{"formula": "the 180° domain wall on (11-20) in wurtzite Al0.667Sc0.167Ga0.167N", "case": "the armchair inversion boundary, one random arrangement of 240 sites", "xc": "r2SCAN+rVV10", "remark": "not checked against measurements", "wall energy [mJ/m²]": 267, "mean barrier for the wall to move one step, held flat [mJ/m²]": 254}
{"formula": "the 180° domain wall on (21-30) in wurtzite MgS", "case": "an IDB* with a kink every 2½ cells, whose step moves those kinks, at -3% biaxial strain across the polar axis", "xc": "r2SCAN+rVV10", "remark": "not checked against measurements", "wall energy [mJ/m²]": 133.1, "barrier for the whole wall to move one step [mJ/m²]": 96.0, "field that removes the barrier for the whole wall to move at 0 K [MV/cm]": 25, "change in polarization across the wall [μC/cm²]": 123.0}
{"formula": "w-GaP with a 180° domain wall on (11-20)", "case": "IDB with armchair geometry", "xc": "r2SCAN+rVV10", "remark": "not checked against measurements", "wall energy [mJ/m²]": 314.6, "barrier for the whole wall to move one step [mJ/m²]": 297.6, "field that removes the barrier for the whole wall to move at 0 K [MV/cm]": 35, "change in polarization across the wall [μC/cm²]": 189.3}
{"formula": "the 180° domain wall on (10-10) in wurtzite Al0.833Mg0.083Si0.083N", "case": "the zigzag inversion boundary IDB*, one random arrangement of 216 sites", "xc": "r2SCAN+rVV10", "remark": "not checked against measurements", "wall energy [mJ/m²]": 265, "mean barrier for the wall to move one step, held flat [mJ/m²]": 535}
{"formula": "the 180° domain wall on (11-20) in wurtzite CuBr", "case": "the armchair inversion boundary, at +3% biaxial strain across the polar axis", "xc": "PBEsol", "remark": "not checked against measurements", "wall energy [mJ/m²]": 15, "barrier for the whole wall to move one step [mJ/m²]": 52.1, "change in polarization across the wall [μC/cm²]": 54.2}
{"formula": "w-Al0.500Mg0.250Ti0.250N with a 180° domain wall on (10-10)", "case": "IDB*-type inversion domain wall (zigzag), one random occupation of a 216-site cell", "xc": "r2SCAN+rVV10", "remark": "not checked against measurements", "wall energy [mJ/m²]": 170, "mean barrier for the wall to move one step, held flat [mJ/m²]": 279}
{"formula": "w-Al0.083Ga0.917N with a 180° domain wall on (10-10)", "case": "IDB*-type inversion domain wall (zigzag), one random occupation of a 216-site cell", "xc": "HSE06 on r2SCAN+rVV10 geometries", "remark": "not checked against measurements", "wall energy [mJ/m²]": 322, "mean barrier for the wall to move one step, held flat [mJ/m²]": 575}
{"formula": "180° (100) wall between ferroelectric domains of Pca21 orthorhombic ZrO2", "case": "with the tetragonal pattern reversed and the polar layers in register, strained across the polar axis by +1.5% along a and 0% along b", "xc": "PBEsol", "remark": "not checked against measurements", "wall energy [mJ/m²]": 257.2, "barrier for the whole wall to move one step (with oxygen crossing the cation plane) [mJ/m²]": 24.8, "change in polarization across the wall (with oxygen crossing the cation plane) [μC/cm²]": 134.8}
{"formula": "180° (110) wall between ferroelectric domains of Pca21 orthorhombic Hf0.5Zr0.5O2", "case": "with the tetragonal pattern kept and the polar layers in register, cations ordered in planes that alternate along c", "xc": "HSE06 on r2SCAN+rVV10 geometries", "remark": "not checked against measurements; the cell's two walls differ", "wall energy [mJ/m²]": 304.9, "barrier for the whole wall to move one step (with oxygen staying in its cation tetrahedron) [mJ/m²]": 57.5}
{"formula": "w-Al0.250In0.750N with a 180° domain wall on (11-20)", "case": "armchair IDB, one random alloy configuration, 240 sites", "xc": "r2SCAN on r2SCAN+rVV10 geometries", "remark": "not checked against measurements", "wall energy [mJ/m²]": 269, "mean barrier for the wall to move one step, held flat [mJ/m²]": 270}
{"formula": "180° (010) wall between ferroelectric domains of Pca21 orthorhombic HfO2", "case": "with the tetragonal pattern kept and the polar layers shifted by half a cell", "xc": "r2SCAN", "remark": "not checked against measurements", "wall energy [mJ/m²]": 377.2, "barrier for the whole wall to move one step (with oxygen staying in its cation tetrahedron) [mJ/m²]": 50.0, "change in polarization across the wall (with oxygen staying in its cation tetrahedron) [μC/cm²]": 104.2}
{"formula": "180° (110) wall between ferroelectric domains of Pca21 orthorhombic Zr0.75Hf0.25O2", "case": "with the tetragonal pattern kept and the polar layers in register, cations ordered with one Hf in each 12-atom cell", "xc": "PBEsol", "remark": "not checked against measurements", "wall energy [mJ/m²]": 294.3, "barrier for the whole wall to move one step (with oxygen staying in its cation tetrahedron) [mJ/m²]": 54.3, "change in polarization across the wall (with oxygen staying in its cation tetrahedron) [μC/cm²]": 108.9}
{"formula": "w-Ga0.500Sc0.500N with a 180° domain wall on (21-30)", "case": "IDB* model, kink interval 2½ cells, step mechanism: kink motion, random configurations: 1, sites: 216", "xc": "r2SCAN on r2SCAN+rVV10 geometries", "remark": "not checked against measurements", "wall energy [mJ/m²]": 193}
{"formula": "w-ZnO with a 180° domain wall on (10-10)", "case": "zigzag IDB*, +2% biaxial strain in the c-plane", "xc": "r2SCAN", "remark": "not checked against measurements", "wall energy [mJ/m²]": 144.6, "barrier for the whole wall to move one step [mJ/m²]": 172.0, "change in polarization across the wall [μC/cm²]": 152.3}
{"formula": "w-AlN with a 180° domain wall on (31-40)", "case": "IDB*, kink density 1 per 3.5 cells, wall displacement via kink migration, εxx = εyy = -3% with z along the polar axis", "xc": "r2SCAN+rVV10", "remark": "not checked against measurements", "wall energy [mJ/m²]": 327.6, "barrier for the whole wall to move one step [mJ/m²]": 202.0, "field that removes the barrier for the whole wall to move at 0 K [MV/cm]": 35, "change in polarization across the wall [μC/cm²]": 299.5}
{"formula": "180° domain wall on the (100) plane in tetragonal PbTi0.917Zr0.083O3", "case": "180-site random alloy, single realization", "xc": "HSE06 on r2SCAN+rVV10 geometries", "remark": "not checked against measurements; the walls aren't all flat", "wall energy [mJ/m²]": 211}
{"formula": "w-CdSe with a 180° domain wall on (11-20)", "case": "armchair 180° wall, a-lattice strained biaxially by +3%, ⊥ Ps", "xc": "LDA on r2SCAN+rVV10 geometries", "remark": "not checked against measurements", "wall energy [mJ/m²]": 97.5, "barrier for the whole wall to move one step [mJ/m²]": 81.6}
{"formula": "the 180° domain wall on (21-30) in wurtzite Al0.500Ga0.500N", "case": "an IDB* with a kink every 2½ cells, whose step moves those kinks, one random arrangement of 216 sites", "xc": "r2SCAN+rVV10", "remark": "not checked against measurements", "wall energy [mJ/m²]": 348}
{"formula": "w-MgTe with a 180° domain wall on (10-10)", "case": "zigzag IDB*, -3% biaxial strain in the c-plane", "xc": "PBEsol", "remark": "not checked against measurements", "wall energy [mJ/m²]": 81.1, "barrier for the whole wall to move one step [mJ/m²]": 196.2, "change in polarization across the wall [μC/cm²]": 95.7}
{"formula": "the 180° domain wall on (11-20) in wurtzite CdS", "case": "the armchair inversion boundary", "xc": "r2SCAN+rVV10", "remark": "not checked against measurements", "wall energy [mJ/m²]": 138.6, "barrier for the whole wall to move one step [mJ/m²]": 95.7, "field that removes the barrier for the whole wall to move at 0 K [MV/cm]": 17, "change in polarization across the wall [μC/cm²]": 105.7}
{"formula": "w-Al0.500Zn0.250Ti0.250N with a 180° domain wall on (10-10)", "case": "IDB*-type inversion domain wall (zigzag), one random occupation of a 216-site cell", "xc": "LDA on r2SCAN+rVV10 geometries", "remark": "not checked against measurements", "wall energy [mJ/m²]": 177, "mean barrier for the wall to move one step, held flat [mJ/m²]": 284}
{"formula": "the 180° domain wall on (21-30) in wurtzite BeO", "case": "an IDB* with a kink every 2½ cells, whose step moves those kinks, at -4% biaxial strain across the polar axis", "xc": "r2SCAN+rVV10", "remark": "not checked against measurements", "wall energy [mJ/m²]": 307.4, "barrier for the whole wall to move one step [mJ/m²]": 256.6, "field that removes the barrier for the whole wall to move at 0 K [MV/cm]": 40, "change in polarization across the wall [μC/cm²]": 275.4}
{"formula": "w-MgSe with a 180° domain wall on (21-30)", "case": "IDB*, kink density 1 per 2.5 cells, wall displacement via kink migration, εxx = εyy = -3% with z along the polar axis", "xc": "LDA on r2SCAN+rVV10 geometries", "remark": "not checked against measurements", "wall energy [mJ/m²]": 120, "barrier for the whole wall to move one step [mJ/m²]": 83.9}
{"formula": "the 180° domain wall on (21-30) in wurtzite Zn0.667Mg0.333O", "case": "an IDB* with a kink every 2½ cells, whose step moves those kinks, one random arrangement of 216 sites", "xc": "HSE06 on r2SCAN+rVV10 geometries", "remark": "not checked against measurements", "wall energy [mJ/m²]": 148}
{"formula": "w-GaN with a 180° domain wall on (10-10)", "case": "zigzag-oriented inversion boundary, IDB* structure", "xc": "r2SCAN+rVV10", "remark": "not checked against measurements", "wall energy [mJ/m²]": 342.5, "barrier for the whole wall to move one step [mJ/m²]": 555.9, "field that removes the barrier for the whole wall to move at 0 K [MV/cm]": 28, "change in polarization across the wall [μC/cm²]": 268.4}
{"formula": "180° (010) wall between ferroelectric domains of Pca21 orthorhombic Zr0.806Ti0.194O2", "case": "tetragonal pattern carried through the wall, polar layers unshifted, one random solid-solution snapshot, N = 216 sites", "xc": "LDA on r2SCAN+rVV10 geometries", "remark": "not checked against measurements; the walls aren't all flat", "wall energy [mJ/m²]": 124}
{"formula": "w-ZnSe with a 180° domain wall on (31-40)", "case": "IDB* inversion domain boundary, kinks every 3½ unit cells, wall step by motion of these kinks", "xc": "HSE06 on r2SCAN+rVV10 geometries", "remark": "not checked against measurements", "wall energy [mJ/m²]": 137.5, "barrier for the whole wall to move one step [mJ/m²]": 57.2}
{"formula": "w-Al0.917Yb0.083N with a 180° domain wall on (11-20)", "case": "armchair IDB, one random alloy configuration, 240 sites", "xc": "LDA on r2SCAN+rVV10 geometries", "remark": "not checked against measurements", "wall energy [mJ/m²]": 263, "mean barrier for the wall to move one step, held flat [mJ/m²]": 266}
{"formula": "the 180° domain wall on (10-10) in wurtzite Al0.833Y0.083B0.083N", "case": "the zigzag inversion boundary IDB*, one random arrangement of 216 sites", "xc": "LDA on r2SCAN+rVV10 geometries", "remark": "not checked against measurements; the walls aren't all flat", "wall energy [mJ/m²]": 251, "mean barrier for the wall to move one step, held flat [mJ/m²]": 511}
{"formula": "180° domain wall on the (100) plane in tetragonal KNbO3", "case": "out-of-plane-polarized, biaxial in-plane strain ε∥ = -3%", "xc": "r2SCAN", "remark": "not checked against measurements", "wall energy [mJ/m²]": 54.4, "change in polarization across the wall [μC/cm²]": 139.9}
{"formula": "w-Ga0.630Sc0.370N with a 180° domain wall on (21-30)", "case": "IDB* model, kink interval 2½ cells, step mechanism: kink motion, random configurations: 1, sites: 216", "xc": "r2SCAN on r2SCAN+rVV10 geometries", "remark": "not checked against measurements", "wall energy [mJ/m²]": 220}
{"formula": "the 180° domain wall on (11-20) in wurtzite Al0.958Sc0.042N", "case": "the armchair inversion boundary, one random arrangement of 240 sites", "xc": "r2SCAN on r2SCAN+rVV10 geometries", "remark": "not checked against measurements", "wall energy [mJ/m²]": 269, "mean barrier for the wall to move one step, held flat [mJ/m²]": 294}